Simulation summary

| Crystal | Symmetry | Theory | Cell volume per atom [Å3/atom] |
|---|---|---|---|
| BaCaZr2O6 | #225 | PET-OMat-S (machine-learned potential) | 14.7 |
| Li5Rh6Ni2C4 | #65 | PBE | 11.0 |